1. orthorhombic AgIr₃La₂Sb₄ (C222, no. 21), As_Sb center (site 3 of 3), 1 of 12 replaced: r²SCAN energy of substitution -0.1 eV
2. monoclinic BiYIr₄O₁₂ (C2/m, no. 12): DFT-LDA magnetic moment per atom 0.2 Bohr magnetons per atom
3. (001) monoclinic TiZrO₄ surface (C2/m, no. 12), film 14.4 angstroms in thickness: SevenNet-l3i5+D3(BJ) (machine-learned potential) surface energy per unit area 1.3 J/m2
4. Hf2Rh2Au (P4/mbm), (100) surface, 11.0 Å film: optB88-vdW work function Φ 3.7 eV